Calculated properties

According to HSE06 (partly with r²SCAN force constants) + T-matrix and Boltzmann transport, Ptᵢ in diamond cubic silicon (space group No. 227) (neutral) (remark: the same calculation in r2SCAN missed its lab check; from a small supercell, whose images affect the defect strongly; rough, as an atom is too loosely held to be harmonic) has a threshold defect concentration (lowering the lattice thermal conductivity at 300 K by 10%) of 1.5e+18 cm⁻³ and a threshold defect concentration (lowering the lattice thermal conductivity at 300 K by 50%) of 3.6e+19 cm⁻³.

At the PBE0-D3(BJ)/SMD//B3LYP-D4 level, the aqueous reaction of the HF₂⁻ ion with B(OH)₂-OSi(OH)₃ (a model cluster for borosilicate glass) that breaks the B–O bond (3 further explicit waters, etchant at 1 mol/L, associative path) (remark: this method missed its lab check; a lower path may exist) shows a Gibbs energy barrier at 25 °C (largest rise from the reactants or any minimum reached first) of 40.2 kJ/mol and a log10 of the Eyring rate per bond in s⁻¹ (25 °C, 1 mol/L of etchant) of 5.7.

According to B2GP-PLYP-D3(BJ)//ωB97X-D3(BJ), the gas-phase DEA pathway from BH(NH₂) to the fragment anion NH₂⁻ and its neutral counterpart BH (remark: not checked against measurements) has a thermochemical threshold energy at 0 K of 4.48 eV.

At the LAK on r²SCAN geometries level, a Ga atom (bonded to 4 O; to 5 O without the defect; 2.37 Å from the defect) at an O vacancy holding one H (charge +1; as H on metal; the missing O was bonded to 2 In, 1 Ga and 1 Zn; nearest metals In at 2.1 Å, Zn at 2.2 Å, In at 2.2 Å, Ga at 2.4 Å and In at 3.6 Å) in amorphous InGaZnO_x (In/Ga/Zn molar ratio 10/1/1) (remark: such values missed their lab check; a learned potential made the glass) shows a quadrupole coupling C_Q of ⁷¹Ga of 18.2 MHz.

According to r²SCAN on HSE06 geometries, C(N) in 2H-aluminum nitride (charge +1, spin 1, about C1 symmetry, nucleus: C with 4 Al at 1.97 to 2.15 Å, part of the defect and with the most spin) has a net spin on the atom (in its Voronoi cell) of 1.189 electrons.

At the LAK on r²SCAN geometries level, an In atom (neighbours O at 2.04, 2.11, 2.12, 2.27 and 2.40 Å; nearest metal Zn at 3.27 Å; 5.8 Å from the defect) at an O vacancy (charge +1; the missing O was bonded to 1 In and 3 Zn; nearest metals In at 1.8 Å, Zn at 1.9 Å, Zn at 2.2 Å, Zn at 2.6 Å and Zn at 3.3 Å) in indium zinc oxide (amorphous, 1 In per 1 Zn) (remark: a learned potential made the glass; it may ionize in a larger cell; this form is never the stable one in HSE06) shows a net s spin on the atom (in its PAW sphere) of 0.002 electrons, a net p spin on the atom (in its PAW sphere) of 0.000 electrons and a net d spin on the atom (in its PAW sphere) of 0.000 electrons.

At the r²SCAN-D4//ωB97X-D3(BJ) level, the gas-phase reaction Ti(N(CH3)2)4 + cyclo[CH2SiH2CH2SiH2] → Ti(CH2SiH2CH2SiH2N(CH3)2)(N(CH3)2)3 (second reactant: a molecular model of a carbosilane ring of two Si; surface modeled: a low-k organosilicate) (remark: not checked against measurements; another of the model's groups binds in the highest saddle, which may lie too low) shows an activation enthalpy at 298 K (from separated reactants, singlet path) of 65.5 kJ/mol.

At the rev-vdW-DF2 level, Cl adsorbed on Ni/Si-terminated NiSi(010) (axes b < a < c, 1.7 Cl atoms/nm², most stable site) shows a height of Cl above the clean surface's top atoms of 2.03 Å, a distance from Cl to the nearest Si of 2.12 Å and a Bader charge of Cl of -0.73 e.